Compound; System; Functional; Remark; Normalised unfolded VB group velocity vs. the undoped VB, at the one-hole-per-dopant Fermi level; Unfolded valence-band spectral weight retained at the filling level for one hole per dopant atom [%]; Beryllium share of the valence band at the level one hole per dopant would reach [%]; Valence-band character on the replaced host atom in the undoped crystal at the one-hole-per-dopant Fermi level [%]
4H polytype of SiC (P6₃mc) with beryllium substituted for 2.78% of its carbon atoms (1.3×10²¹ dopants per cm³); neutral impurity under periodic boundary conditions, cubic-like (k) site surrounded by 4 Si, site-symmetry group 3m, cell held at the undoped r2SCAN lattice, without spin-orbit coupling; HSE06 on r2SCAN geometries; "not checked against measurements; another form is close in energy, and other methods may prefer it"; 0.95; 76; 0.6; 1.9